Simulation summary

Formula & Functional & Remark & Result \\
\hline
ThOS(001)/InP(110) heterostructure & r²SCAN+rVV10 with HSE06 band edges & - & valence offset (film less substrate) -1.24 eV; conduction offset (film less substrate) -0.777 eV \\
Im-3m Nb(100) on Fm-3m CaSe(100) & r²SCAN+rVV10 with HSE06 band edges & this method failed a lab check: a barrier's change between two metals on one substrate & electron barrier 0.257 eV; hole barrier 2.59 eV \\
CdSiAs2(101) with an Au(110) overlayer & r²SCAN+rVV10 with HSE06 band edges & this method failed a lab check: a barrier's change between two metals on one substrate & electron barrier 0.981 eV; hole barrier 0.472 eV \\
Cr2AlC(10-10)/AgCd2GaS4(010) & r²SCAN+rVV10 & - & shortest distance across 2.37 Å; interface dipole -0.514 eV \\